Compound, System, Theory, Remark, Lowest-energy charge state with the Fermi level at the In0.5Ga0.5As valence band edge [e], Stable charge state at the CBM of In0.5Ga0.5As [e]
As on Ga's site with added H near the interface of Al2O3 on As-terminated In0.5Ga0.5As(001), "8.3 Å beneath the top (001) surface of In0.5Ga0.5As, As-terminated, in contact with Al2O3, interface 1", TASK, one site in one model; shallow levels aren't counted; the passivant doesn't stay bonded at the defect, 1, -1